When A15 V3As [Pm-3n] (r2SCAN structure) is calculated with HSE06 hybrid DFT (remark: this method found a gap on its coarse mesh, which may be false), the G/A (ballistic) across (001) is 0.197 ×10¹⁵ S/m², the G/A (ballistic) across (110) is 0.207 ×10¹⁵ S/m² and the G/A (ballistic) across (111) is 0.209 ×10¹⁵ S/m².
When YAuIn [#189] (after r2SCAN structural relaxation) is calculated with DFT (PBEsol), the G/A (ballistic) across (0001) is 0.504 ×10¹⁵ S/m², the G/A (ballistic) across (10-10) is 0.159 ×10¹⁵ S/m², the G/A (ballistic) across (11-20) is 0.155 ×10¹⁵ S/m² and the G/A (ballistic) across (10-11) is 0.455 ×10¹⁵ S/m².
When Ca₂Cu₂Ga [#71] (r²SCAN geometry, a < b < c setting) is calculated with r2SCAN + SOC, the G/A (ballistic) across (001) is 0.222 ×10¹⁵ S/m², the G/A (ballistic) across (100) is 0.557 ×10¹⁵ S/m², the G/A (ballistic) across (010) is 0.439 ×10¹⁵ S/m², the G/A (ballistic) across (110) is 0.563 ×10¹⁵ S/m², the G/A (ballistic) across (101) is 0.532 ×10¹⁵ S/m² and the G/A (ballistic) across (011) is 0.393 ×10¹⁵ S/m².
When Ca2Cu6P5 [I4/mmm] (r2SCAN structure) is calculated with HSE06 hybrid DFT, the G/A (ballistic) across (001) is 0.145 ×10¹⁵ S/m², the G/A (ballistic) across (100) is 0.241 ×10¹⁵ S/m², the G/A (ballistic) across (110) is 0.237 ×10¹⁵ S/m², the G/A (ballistic) across (101) is 0.241 ×10¹⁵ S/m² and the G/A (ballistic) across (111) is 0.237 ×10¹⁵ S/m².
When TaPt₂ [#63] (r²SCAN geometry, cell setting with c < b < a) is calculated with DFT (PBEsol), the G/A (ballistic) across (111) is 0.480 ×10¹⁵ S/m².
When B19 MoPt is calculated with r2SCAN (VASP) (remark: not checked against measurements), the G/A (ballistic) across (001) is 0.453 ×10¹⁵ S/m², the G/A (ballistic) across (100) is 0.735 ×10¹⁵ S/m², the G/A (ballistic) across (010) is 0.839 ×10¹⁵ S/m², the G/A (ballistic) across (110) is 0.883 ×10¹⁵ S/m², the G/A (ballistic) across (101) is 0.654 ×10¹⁵ S/m² and the G/A (ballistic) across (011) is 0.798 ×10¹⁵ S/m².
When Heusler Ni₂HfGa (after r2SCAN structural relaxation) is calculated with HSE06 hybrid DFT, the G/A (ballistic) across (001) is 0.597 ×10¹⁵ S/m², the G/A (ballistic) across (110) is 0.656 ×10¹⁵ S/m² and the G/A (ballistic) across (111) is 0.696 ×10¹⁵ S/m².
When YNiSn [#62] (geometry optimized at the r²SCAN level, axis convention b < a < c) is calculated with DFT (PBEsol), the G/A (ballistic) across (111) is 0.475 ×10¹⁵ S/m².
We ran r2SCAN + SOC on CaNiGeH [#129] (after r2SCAN structural relaxation) and found that its G/A (ballistic) across (001) is 0.0672 ×10¹⁵ S/m², its G/A (ballistic) across (100) is 0.609 ×10¹⁵ S/m², its G/A (ballistic) across (110) is 0.588 ×10¹⁵ S/m², its G/A (ballistic) across (101) is 0.553 ×10¹⁵ S/m² and its G/A (ballistic) across (111) is 0.560 ×10¹⁵ S/m².
We ran TASK on WRh3 [P63/mmc] (remark: not checked against measurements) and found that its G/A (ballistic) across (0001) is 0.789 ×10¹⁵ S/m², its G/A (ballistic) across (10-10) is 0.639 ×10¹⁵ S/m², its G/A (ballistic) across (11-20) is 0.630 ×10¹⁵ S/m², its G/A (ballistic) across (10-11) is 0.792 ×10¹⁵ S/m² and its ballistic conductance per area, mean over all planes is 0.737 ×10¹⁵ S/m².
We ran r2SCAN + SOC on La₄As₃ [#220] (after r2SCAN structural relaxation) (remark: without dispersion, so weakly bound layers or chains may lie too far apart) and found that its G/A (ballistic) across (001) is 0.328 ×10¹⁵ S/m², its G/A (ballistic) across (110) is 0.319 ×10¹⁵ S/m² and its G/A (ballistic) across (111) is 0.321 ×10¹⁵ S/m².
When L12 scandium trialuminide is calculated with r2SCAN (VASP) (remark: not checked against measurements), the G/A (ballistic) across (001) is 0.585 ×10¹⁵ S/m², the G/A (ballistic) across (110) is 0.567 ×10¹⁵ S/m², the G/A (ballistic) across (111) is 0.536 ×10¹⁵ S/m² and the ballistic conductance per area, mean over all planes is 0.571 ×10¹⁵ S/m².
We ran LAK on Hf₂Al₃ [#43] (r2SCAN-relaxed structure, c < a < b) and found that its G/A (ballistic) across (111) is 0.451 ×10¹⁵ S/m².
We ran r2SCAN + SOC on niobium tetratelluride (NbTe₄) [#124] (after r2SCAN structural relaxation) (remark: without dispersion, so weakly bound layers or chains may lie too far apart) and found that its G/A (ballistic) across (001) is 0.245 ×10¹⁵ S/m², its G/A (ballistic) across (100) is 0.111 ×10¹⁵ S/m², its G/A (ballistic) across (110) is 0.112 ×10¹⁵ S/m², its G/A (ballistic) across (101) is 0.200 ×10¹⁵ S/m² and its G/A (ballistic) across (111) is 0.174 ×10¹⁵ S/m².
We ran HSE06 hybrid DFT on ScAgSn [#189] (after r2SCAN structural relaxation) and found that its G/A (ballistic) across (0001) is 0.130 ×10¹⁵ S/m², its G/A (ballistic) across (10-10) is 0.0812 ×10¹⁵ S/m², its G/A (ballistic) across (11-20) is 0.0786 ×10¹⁵ S/m² and its G/A (ballistic) across (10-11) is 0.120 ×10¹⁵ S/m².
When LuNi [Pnma] (r2SCAN structure, axes b < c < a) is calculated with r2SCAN + SOC, the G/A (ballistic) across (001) is 0.367 ×10¹⁵ S/m², the G/A (ballistic) across (100) is 0.524 ×10¹⁵ S/m², the G/A (ballistic) across (010) is 0.616 ×10¹⁵ S/m², the G/A (ballistic) across (110) is 0.628 ×10¹⁵ S/m², the G/A (ballistic) across (101) is 0.439 ×10¹⁵ S/m² and the G/A (ballistic) across (011) is 0.533 ×10¹⁵ S/m².